Compound, System, Functional, Remark, Isotropic ²⁹Si hyperfine coupling a [MHz], Axial ²⁹Si hyperfine coupling b (A∥ = a + 2b) [MHz]
c-elemental silicon, "substitutional Ge next to a Si interstitial (Ge_Si–Si_i), charge -1, spin 1/2, about Cs symmetry, nucleus: Si with 4 Si at 2.33 to 2.35 Å, 3.99 Å from the atom with the most spin, mean of 2 alike", DD-PBE0 on HSE06 geometries, probably depends on the cell's size; sensitive to the k-mesh; the isotropic part lacks core polarization, -35.6, -0.34